Simulation summary

optB88-vdW//r²SCAN+rVV10 run on Cu2O(100) surface bearing 5.6 bridging OH groups per nm², representing the native oxide of copper, reaction O-H* + SiMe3(NMe2) → O-SiMe3* + HNMe2 (SiMe3(NMe2) = (dimethylamino)trimethylsilane), 1.43 nm² supercell (remark: not checked against measurements) finished: final-state energy with products adsorbed, relative to reactants at infinite separation = -1.79 eV, overall reaction energy, separated reactants to separated products = -1.04 eV, desorption energy of the gaseous by-product = 0.75 eV